With r²SCAN+rVV10, we obtain for NaCl-type MgO supercell (16 f.u.) with 1 Li substituting for Mg and 1 F substituting for O (lowest-energy configuration found, relaxed to zero stress, space group I4mm) (remark: not checked against measurements) an average Mg bond length of 2.089 Å, a minimum bond length around Mg of 1.989 Å, an effective CN of Mg atoms of 6, a Δr_max(Mg) from the ideal site of 0.08 Å, an average Li bond length of 2.112 Å and a minimum bond length around Li of 1.976 Å.